{"compound": "ZrTi2VS8", "space_group": "P2/m", "method": "PBE", "remark": "doubtful: it includes the strain energy of another functional's geometry", "ΔE_f [eV/atom]": -1.08}
{"compound": "LiLaI₄", "space_group": "Pmc2₁", "method": "LDA", "ΔE_f [eV/atom]": -1.71}